* AgAlSnTe2S2 (No. 5): DFT (LDA) (remark: doubtful: it includes the strain energy of another functional's geometry) energy of mixing from AgAlSnTe4 and AgAlSnS4 in the I-4 structure 20.52 meV/atom